Computed values

crystal  method  remark  standard deviation over sites of the energy as a hydroxyl beside two trapped electrons less that as a hydride (charge -1) [eV]
a-InGaZnO4 (cooled at 270 K/ps) with interstitial H  HISS  a learned potential made the glass; not checked against measurements; some of its traps are shallow in r2SCAN, and may ionise in a larger cell  0.49